Calculated properties

| crystal | symmetry | system | method | density of states N(E) averaged over approximately E_F ± 0.2 eV [states/eV per atom] | average Fermi velocity [10⁵ m/s] |
|---|---|---|---|---|---|
| IrPt2Ag | Pmmm | on the lattice of IrPt2Cu | hybrid DFT (HSE06) | 0.703 | 3.777 |